Calculated properties

Calculations on monoclinic Fe2OBr4 (C2/m) with r2SCAN+U+rVV10 yield a formation energy of -0.78 eV/atom.

With DFT-PBE, we obtain for orthorhombic HfTa2O7 (Aem2) a formation energy of -2.88 eV/atom.